{"compound": "Ti₂MoCr", "space_group": "Fm-3m", "method": "PBEsol", "remark": "not the ground state", "bulk modulus [GPa]": 148}
{"compound": "ScWO4", "space_group": "Cmmm", "method": "PBEsol", "remark": "without LO-TO splitting", "highest zone-center phonon [cm-1]": 820}
{"compound": "Au₂Ag₂In", "space_group": "C2/m", "method": "r2SCAN", "density of states within about 0.2 eV of the Fermi level [states/eV per atom]": 0.267, "Drude plasma energy (mean over directions) [eV]": 8.180, "resistivity times mean free path, ρλ (mean over directions) [10⁻¹⁶ Ω m²]": 9.773}
{"compound": "CdAlSiN₃", "space_group": "P2₁", "method": "r2SCAN+rVV10", "hole mass (harmonic mean over directions) [m_e]": 1.116}